{"formula": "Mg3P2", "sg": "Ia-3", "case": "substitutional Cu on the Mg site (Cu_Mg)", "xc": "r²SCAN with HSE06 band edges", "emission width at 300 K (electron capture at charge 0) [eV]": 0.29}
{"formula": "InNb6Sb", "sg": "Pm-3", "case": "(110) surface plane, outermost layer 2 Nb, subsurface 2 Nb and 2 Nb", "xc": "r²SCAN", "work function [eV]": 3.6}
{"formula": "CdSbS2Cl", "sg": "Pnma", "case": "Te on Sb's site, in the growth that favours it most", "xc": "r²SCAN with HSE06 band edges", "formation energy with Fermi level at valence band top (charge +1) [eV]": -0.69, "formation energy with Fermi level at valence band top (charge 0) [eV]": 0.88, "formation energy with Fermi level at valence band top (charge -1) [eV]": 2.46}
{"formula": "Be2STe", "sg": "I-42d", "case": "substitutional Al on the Be site (Al_Be)", "xc": "r²SCAN with HSE06 band edges", "unpaired electrons (charge +1)": 0.00, "unpaired electrons (charge 0)": 1, "unpaired electrons (charge -1)": 0.00}
{"formula": "Fe2SiTi", "sg": "Fm-3m", "case": "H at an interstitial site (H_i)", "xc": "r²SCAN with HSE06 band edges", "transition level above valence band (+1/0) [eV]": 1.92, "transition level below conduction band (+1/0) [eV]": 0.01}
{"formula": "α-CaF2", "case": "substitutional Sc on the Ca site (Sc_Ca)", "xc": "r²SCAN with HSE06 band edges", "unpaired electrons (charge +1)": 0.00, "unpaired electrons (charge 0)": 1, "unpaired electrons (charge -1)": 2}
{"formula": "Ag2GaInO4", "sg": "P-3m1", "case": "substitutional Sr on the Ag site (Sr_Ag), atomic chemical potentials pinned by the products of host decomposition", "xc": "r²SCAN with HSE06 band edges", "formation energy with Fermi level in mid gap [eV]": 1.93}
{"formula": "Co3Mn4", "sg": "R-3", "case": "(11-20) surface plane, outermost layer a half layer of Mn, subsurface MnCo", "xc": "r²SCAN", "outer atoms move out from slab middle (Mn) [Å]": -0.06}
{"formula": "AsTi3", "sg": "P4_2/n", "case": "(100) surface plane, outermost layer Ti, subsurface As and Ti", "xc": "r²SCAN", "work function [eV]": 3.6}
{"formula": "Al9LaMg2", "sg": "R-3m", "case": "(01-12) surface plane, outermost layer 3 Al, subsurface Mg", "xc": "r²SCAN", "tensile surface stress averaged over directions [N/m]": 0.8}
{"formula": "MgP2Sn", "sg": "I-42d", "case": "Sn-on-P antisite (Sn_P)", "xc": "r²SCAN with HSE06 band edges", "emission width at 300 K (hole capture at charge -1) [eV]": 0.25}
{"formula": "O3RuSr", "sg": "C222_1", "case": "neutral O-site vacancy (V_O), O-rich growth conditions, 8c site at fractional coordinates (0.24, 0.41, 0.72)", "xc": "r²SCAN", "unrelaxed formation energy [eV]": 3.73, "change of net moment [μB]": 0.4}